DFT results

formula & symmetry & system & method & remark & result & measured \\
\hline
ordered WTe$_{1.5}$Se$_{0.5}$ & Cmce, no. 64 & - & r²SCAN+rVV10 & - & shear modulus 32 GPa; Young's modulus 77 GPa & - \\
Zn$_{4}$Er$_{3}$Si$_{4}$ & Fmm2, no. 42 & - & r²SCAN & - & volume 18.6 Å³/atom & - \\
In$_{6}$Pd$_{7}$IrMgLi$_{9}$ & P2, no. 3 & - & r²SCAN+rVV10 & - & magnetic moment 0.00 μB/atom & - \\
ordered In$_{1.5}$Ga$_{0.5}$O$_{3}$ & R3, no. 146 & - & HSE & - & magnetic moment 0.00 μB/atom & - \\
Cu$_{4}$La$_{3}$BaO$_{12}$ & Im-3, no. 204 & - & r²SCAN & - & largest atomic moment 0.42 μB; magnetisation 0.00 T; size of the spin polarisation at Fermi level 0.00 %; lead of parallel spins over the best other order -11 meV per magnetic atom & - \\
CdBeSiS4 & I-4 & Li on Be's site & r²SCAN+rVV10, against HSE06's band edges & - & dopant acceptor level above the valence-band top 0.77 eV; defect's deepest level, from the nearer band edge 0.77 eV & - \\
IrFe$_{2}$Cu$_{3}$O$_{6}$ & C2/m, no. 12 & - & r²SCAN & - & largest atomic moment 3.87 μB; magnetisation 0.00 T; lead of parallel spins over the best other order -8 meV per magnetic atom & - \\
Ga$_{2}$LiPN$_{4}$ & I-4, no. 82 & Zn at the Ga position ($\mathrm{Zn_{Ga}}$) & the study of a defect (r²SCAN, against HSE06's band edges) & - & dopant's formation energy in mid-gap 0.69 eV & - \\
Sn$_{4}$PtIr$_{3}$ & Pmna, no. 53 & - & r²SCAN & - & volume 19.6 Å³/atom & - \\
Al$_{8}$Tc$_{9}$Ge$_{10}$ & I4mm, no. 107 & - & GGA-PBEsol & - & volume 14.1 Å³/atom & - \\
Hg3Zn7Si10As20 & C2 & - & r²SCAN & - & volume 22.2 Å³/atom & - \\
WScGdO$_{6}$ & P321, no. 150 & - & BEEF-vdW & - & density 6.72 g/cm³ & - \\
HfGaO$_{3}$ & P-31m, no. 162 & - & r²SCAN & - & magnetic moment 0.00 μB/atom & - \\
rock-salt CaO & Fm-3m & (100) surface, against: Si & HSE06, as a correction to r²SCAN+rVV10 & - & ionisation energy by HSE06 4.98 eV; electron affinity by HSE06 -0.33 eV & CaO (Fm-3m): electron affinity 0.8 eV (approximate) \\
Sc2Hf3ZrC3N3 & Pmma & - & r²SCAN & - & volume 12.1 Å³/atom & - \\
AlV$_{2}$O$_{6}$F·2H$_{2}$O & C2/m, no. 12 & - & r²SCAN+rVV10 & - & shear modulus 39 GPa; Young's modulus 84 GPa & - \\
CdPt$_{2}$Ti & P4/mmm, no. 123 & - & r²SCAN & the magnetic order is undecided & magnetic moment 0.00 μB/atom & - \\
Sc$_{5}$CdLu$_{5}$SiO$_{18}$ & Pc, no. 7 & - & r²SCAN0 & - & formation energy -3.59 eV/atom & - \\
CuRbSe & Pnma, no. 62 & - & r²SCAN+rVV10 & - & volume 31.8 Å³/atom & - \\
IrCo$_{6}$CrAs$_{24}$ & P-1, no. 2 & - & r²SCAN & - & density 6.96 g/cm³; energy above competing phases 18 meV/atom; cohesive energy 3.65 eV/atom; states at Fermi level 0.01 per eV per atom & - \\
Sn$_{6}$Cd$_{6}$IrLa$_{4}$ & Im-3m, no. 229 & - & GGA-PBEsol & - & bulk modulus 72 GPa & - \\
Pb3SnO8 & Immm & - & HSE & - & calculated band gap 0.49 eV & - \\
Al$_{3}$CoNb$_{2}$ & P4$_{3}$32, no. 212 & - & r²SCAN & - & bulk modulus 175 GPa & - \\
AuAgPdZr & Pmn2$_{1}$, no. 31 & - & r²SCAN & - & shear modulus 44 GPa; Young's modulus 120 GPa & - \\
Ga$_{3}$Ni & P-3m1, no. 164 & (11-20) face, treated as non-magnetic & r²SCAN & - & work function 4.62 eV & - \\
NiY$_{2}$Si$_{3}$Se & Cmcm, no. 63 & - & r²SCAN & - & formation energy -1.02 eV/atom & - \\
Sc2Si2O7 & P43212 & (102) surface & r²SCAN & perhaps lowered by a distortion & surface energy 1.44 J/m2 & - \\
InCs$_{3}$I$_{4}$ & Im-3m, no. 229 & - & r²SCAN+rVV10, without spin-orbit coupling, averaged at 300 K, over all directions & - & mean hole mass 1.16 mₑ & - \\
Hf2V3Re & P63/mmc & (11-22) surface & r²SCAN & - & surface energy 2.71 J/m2 & - \\
GaBe$_{8}$Zn$_{3}$Te$_{12}$ & P1, no. 1 & - & r²SCANh & - & calculated band gap 1.12 eV & - \\
cupric telluride & P-3m1, no. 164 & - & r²SCAN & - & density 6.42 g/cm³; energy above competing phases 10 meV/atom; cohesive energy 3.16 eV/atom; states at Fermi level 0.47 per eV per atom & CuTe (Pmmn): cohesive energy 578 kJ/mol (heats of formation); CuTe (orthorhombic, Pmmn): density 7.09 g/cm³ (298 K) \\
FeGaSiO5 & Pnma & - & r²SCAN & - & magnetic moment 0.00 μB/atom & - \\